First-principles data

DFT-HSE06 gives silicon on the hafnium site complexed with sulfur on the oxygen site in monoclinic HfO2 (remark: a level of S_O–Si_Hf may be missing) a net magnetic moment of the defect with charge 0 of 0 μ_B.
DFT-HSE06 gives tantalum on the zirconium site complexed with germanium on the zirconium site in monoclinic O2Zr (space group P21/c) (remark: some electrons of Ge_Zr–Ta_Zr(-2) may be the host's own) a net magnetic moment of the defect with charge -2 of 1 μ_B.
DFT-HSE06 predicts that interstitial F in alpha-quartz SiO2 (space group P3221) (remark: F_i(+1) can rearrange into a lower defect; F_i can rearrange into a lower defect) has a net magnetic moment of the defect with charge +1 of 0 μ_B.